Calculated properties

When Y6Te3Se2S (No. 12) is calculated with r2SCAN+rVV10, the occupied Se 4p band centre relative to EF is -5.26 eV, the n(S 3p) per atom summed over filled states is 4.5 and the occupied S 3p band centre relative to EF is -5.78 eV.
We ran DFT (r2SCAN) on Sc8CP3Te4 (R-3m) and found that its occupied Te 5s band centre relative to EF is -12.07 eV, its n(Te 5p) per atom summed over filled states is 4.7 and its occupied Te 5p band centre relative to EF is -3.67 eV.
When La8SiAs3Te4 (No. 166) is calculated with r2SCAN+rVV10, the occupied As 4s band centre relative to EF is -10.52 eV, the n(As 4p) per atom summed over filled states is 3.8, the occupied As 4p band centre relative to EF is -2.53 eV, the n(Te 5s) per atom summed over filled states is 1.6, the occupied Te 5s band centre relative to EF is -11.86 eV and the n(Te 5p) per atom summed over filled states is 4.4.
When Chevrel-phase EuMo6Se8 is calculated with DFT (r2SCAN), the occupied Se 4p band centre relative to EF is -3.41 eV.
We ran r2SCAN+rVV10 on La4GeSb2Se (P2/m) and found that its occupied Ge 4p band centre relative to EF is -0.94 eV, its n(Sb 5s) per atom summed over filled states is 1.5, its occupied Sb 5s band centre relative to EF is -8.60 eV, its n(Sb 5p) per atom summed over filled states is 3.7, its occupied Sb 5p band centre relative to EF is -1.78 eV and its n(Se 4p) per atom summed over filled states is 4.6.
We ran DFT (r2SCAN) on Cu3Ga4Se8 (No. 81) and found that its occupied Se 4p band centre relative to EF is -3.08 eV.
We ran r2SCAN+rVV10 on InTeSe3 (No. 11) and found that its occupied Te 5p band centre relative to EF is -3.86 eV, its n(Se 4p) per atom summed over filled states is 4.4 and its occupied Se 4p band centre relative to EF is -2.63 eV.
When Chevrel phase EuMo6S8 is calculated with DFT (r2SCAN), the occupied S 3p band centre relative to EF is -3.79 eV.